- ZrTe2, sheet, +0.75% biaxial strain in its plane: GGA-PBEsol work function Φ 4.92 eV
- hafnium tin selenide (HfSnSe4), atomically thin sheet, uniaxial strain of -2% parallel to the shortest primitive vector: GGA-PBE work function Φ 5.73 eV
- titanium tin tantalum telluride (TiSnTaTe6), atomically thin sheet: r²SCAN (remark: doubtful) work function Φ 5.14 eV
- WReS4, sheet: GGA-PBEsol work function Φ 4.35 eV
- Pt2Se3Te, atomically thin sheet: PBE+D3(BJ) (remark: doubtful) work function Φ 4.94 eV
- moly disulfide (MoS2), atomically thin sheet: HSE06 work function Φ 6.02 eV
- HfSnS2Te2, atomically thin sheet, +3% in-plane uniaxial strain perpendicular to the shortest lattice vector: r²SCAN (remark: doubtful) work function Φ 5.52 eV
- NiFePBr, atomically thin sheet: GGA-PBE (remark: doubtful) work function Φ 4.74 eV
- neodymium lanthanum chloride (NdLaCl4), atomically thin sheet: HSEsol (remark: doubtful: this k-mesh is coarse for a metal) work function Φ 3.79 eV
- MnFeBr4, sheet: LDA work function Φ 5.57 eV
- HfNbTe4, sheet: PBEsol+SOC work function Φ 4.57 eV
- NbWTe4, sheet: GGA-PBEsol work function Φ 5.01 eV
- tungsten tin sulfide (WSn2S6), atomically thin sheet: revPBE work function Φ 6.03 eV
- iron dibromide (FeBr2), atomically thin sheet, at the lattice parameters of FeCl2: WC work function Φ 4.91 eV
- copper gallium ditelluride (CuGaTe2), atomically thin sheet: r²SCAN (remark: doubtful) work function Φ 5.38 eV
- molybdenum rhenium sulfide (MoReS4), atomically thin sheet, isotropic in-plane strain of +1%: WC work function Φ 4.49 eV